r2SCAN predicts that YSiS (P31m) has a ratio of the second-largest to the largest principal plasma energy of 1, a solar absorptance of a flat surface of 67 %, a T_vis (daylight, 10 nm thick film) of 61 %, a LSPR quality factor −ε′/ε″ (λ = 633 nm) of 0.00, a reflectance at 633 nm of 22 % and a variation of reflectance R with polarisation at 633 nm of 3 points.

r2SCAN gives the (02-21) surface plane of Co5Pt (R-3m) a γ_surf of 2.16 J m⁻².

HSE06, on the structure from r²SCAN+U gives Nb6V3O11 (P-3m1) a high-frequency dielectric constant (HSE06) of 8.32.

r²SCAN+rVV10 predicts that Rh3PdIn4 (Im-3m) has a mean atomic volume of 16.5 Å³/atom.